rhombohedral Sc4CoCu2Ga intermetallic (space group R-3m, rhombohedral) by PET-OMat-S (machine-learned potential) (remark: without LO-TO splitting) => ω_max(Γ) 246 1/cm
tetragonal TiNb4 intermetallic (space group I4/m, tetragonal), at 6 GPa by SCAN => average DOS within approximately ±0.2 eV of the Fermi level 1.459 states/eV per atom
TiAl5TaFe2 (space group Cm) by PET-OMat-S (machine-learned potential) => bulk modulus K 111 GPa
β-Ga2Se3 (space group Cc), +2% uniaxial strain along [001] by r2SCAN meta-GGA => hole eff. mass (directional harmonic avg.) 0.421 m_e, elastic strain energy 2.147 meV/atom, axial stress under uniaxial loading (tensile positive) 1.432 GPa
rhombohedral Li8SF6 (space group R-3, rhombohedral) by SCAN (remark: doubtful: it includes the strain energy of another functional's geometry) => ΔH_f -2.8 eV atom⁻¹
tetragonal CSe2 (space group P4_2/mnm, tetragonal), at 2 GPa by r2SCAN+D3(BJ) => electron band mass 0.71 m_e
TaNb2VN4 (space group Pmm2) by WC => V/N 10 Å3/atom
CaSc2Pt3 (space group P4/mmm) by r2SCAN meta-GGA => average DOS within approximately ±0.2 eV of the Fermi level 0.524 states/eV per atom
orthorhombic ZnHg2SSe2 (space group Cmc2_1, orthorhombic) by HSE06 hybrid DFT => electron band mass 0.07 m_e
tetragonal gold nickel antimonide Au5NiSb (space group P4/mmm, tetragonal) by HSE06 hybrid DFT => ΔH_f 0.1 eV atom⁻¹
Hf3ZrO8 (space group P-42m) by r2SCAN meta-GGA => frequency of the lowest Γ-point optical mode (negative values denote imaginary frequencies) 65.29 1/cm, direction-averaged optical dielectric constant 4.815, orientationally averaged refractive index in the long-wavelength limit 2.194, Δn (n_e − n_o) -0.115
orthorhombic Pt3Rh3Al2 intermetallic (space group Pmmm, orthorhombic) by rev-vdW-DF2 (remark: doubtful: it includes the strain energy of another functional's geometry) => ΔH_f -0.6 eV atom⁻¹